formula & space group & case & method & density of states within about 0.4 eV of the Fermi level [states/eV per atom] \\
\hline
ZrMoN$_2$ & P$\bar{6}$m2, No. 187 & N-site O (ON), site fraction 1/18 & PBE & 0.526 \\